DFT results

r²SCAN+D3(BJ)-ATM run on SrRuZnP (space group P4/nmm) finished: formation energy = -0.67 eV per atom
r²SCAN+rVV10 run on Cd4 Se1 Te4 Zn1 (space group #8), neutral cadmium vacancy defect (site 2 of 4), pure-element reservoirs, 30-atom supercell finished: formation energy = 2.92 eV